* Zn3ZrO5 (space group Pca2_1): r2SCAN meta-GGA magnetic moment 0.00 Bohr magnetons per atom
* CuGaP (space group P3m1): r²SCAN+rVV10 magnetic moment 0.00 Bohr magnetons per atom